DFT results

At the r²SCAN level, ReAlSi [Ibam] shows a V/N of 13.4 Å^3/atom.
According to r²SCAN, AuGeTe2 [R-3m] has a V/N of 24.7 Å^3/atom.
According to HSE06+D3, K5(NO2)(OH)4 [P1] has a V/N of 14.7 Å^3/atom.
According to r²SCAN, rhombohedral PbTiF₆ [R3̄m, no. 166] has a V/N of 13.2 Å^3/atom.